{"compound": "cubic PrB₁₂", "space_group": "Fm-3m", "system": "(331) surface", "method": "r2SCAN meta-GGA", "surface energy σ [J m⁻²]": 2.66}